First-principles data

Calculations on an S atom (bonded to 2 O, and to O of the surface) of intact adsorbed SO2 on surface-hydroxylated m-HfO$_2$(-111) (2.3 OH_t and 2.3 OH_br per nm²) (coverage 0.76 per nm²) with r²SCAN ΔSCF on r²SCAN+rVV10 geometries (remark: not checked against measurements) yield a S 2p3/2 binding-energy shift excluding final-state relaxation, relative to S coordinated to 2 O in gaseous SO$_2$ of -0.05 eV.